Calculated properties

formula  system  functional  remark  Hf 4f7/2 binding energy (referenced to the vacuum level of the adsorbate-free surface, calibrated to one measured line) [eV]
amorphous HfO2 with a surface OH density of 6.7 nm⁻²  surface Hf atom (bonded to 6 O, and to O of the adsorbate; 3.3 Å below the adsorbate-free surface's top heavy atom) beside intact adsorbed Co(CO)3(NO), coverage = 0.84/nm2  PBEsol ΔSCF on r2SCAN+rVV10 geometries  its lab check passed, but had no case like this; one small patch, and a learned potential made the glass; its calibration, in a metal, may not carry over; less sure, as electrons probably drifted into a level that the hole pulls down; less sure for a transition metal in a compound  20.53